Calculated properties

compound & symmetry & system & method & work function [eV] \\
\hline
MnNi5 & Cmmm & (010) surface, 20.9 Å film & DFT-r2SCAN & 4.6 \\
(100)-oriented Nb$_3$Hf$_2$C$_2$N$_3$ surface & C2/m & 18.4 Å thick film & DFT-PBEsol & 4.6 \\
(101)-oriented Al$_4$AuSc$_5$ surface & P4/mmm & 9.9 Å thick film & BEEF-vdW & 3.8 \\
(11-20)-oriented AlZnV$_4$C$_2$ surface & P-6m2 & 7.2 Å thick film & BEEF-vdW & 4.0 \\
(10-10)-oriented In$_3$RuY$_3$Ge$_2$ surface & P-62m & 18.8 Å thick film & DFT (LDA) & 3.5 \\
SnAu & Pm-3m & (110) surface, 7.4 Å film & DFT-r2SCAN & 4.5 \\
VZr$_2$Hf$_2$Se$_{10}$ & C2/m & 2D form, layer number N = 1 & DFT-r2SCAN & 5.9 \\
(110)-oriented CoRuSc$_2$ surface & Fm-3m & 8.8 Å thick film & DFT-HSE06 & 3.9 \\
Nb4InC2Bi & P-6m2 & (11-20) surface, 8.1 Å film & DFT-r2SCAN & 3.9 \\
(11-20)-oriented ordered Hf$_{1.5}$Zr$_{0.5}$CN surface & R3m & 4.8 Å thick film & DFT-PBEsol & 3.5 \\
TiPt3Si6 & P3m1 & (11-20) surface, 5.7 Å film & DFT-PBEsol & 4.6 \\
(101)-oriented Pt$_4$IrSc$_5$ surface & P4/mmm & 12.8 Å thick film & DFT-HSE06 & 3.6 \\
(101)-oriented Al$_2$InNi$_3$ surface & P4/mmm & 11.1 Å thick film & GAM & 4.1 \\
(10-10)-oriented SnTiScN surface & P6$_3$mc & 13.7 Å thick film & DFT-PBEsol & 3.5 \\
(100)-oriented Al$_2$Y$_4$O surface & I4/mmm & 6.8 Å thick film & DFT (LDA) & 3.1 \\
TaHf$_3$Se$_8$ & P2/m & 2D form, layer number N = 1 & rev-vdW-DF2 & 5.2 \\